## MgO [Fm-3m], Pt on Mg's site, charge +2, atom: Mg with 6 O at 2.05 to 2.14 Å, 3.0 Å from the defect
PBEsol ΔSCF on r²SCAN geometries results
remark: such values missed their lab check, which had only other elements; the frozen core may make Mg's shifts 10 to 20% too large
binding-energy shift of the Mg 2p photoemission peak from its position in the defect-free material: 0.79 eV

## hexagonal BN, B_N–Mg_B center, at the measured lattice, charge +3, atom: Mg with 3 N at 2.11 to 2.19 Å and 4 B at 2.36 to 2.57 Å, part of the defect
r²SCAN ΔSCF results
remark: such values missed their lab check, which had only other elements; the frozen core may make Mg's shifts 10 to 20% too large
Mg 2p core-level binding energy shift relative to substitutional Mg on the B site in charge state -1: 7.16 eV
initial-state term of ΔEB(Mg 2p) (reference: Mg on the B site, defect charge -1): 7.25 eV
core-hole screening contribution to the Mg 2p binding-energy shift with respect to substitutional Mg_B with charge -1: -0.09 eV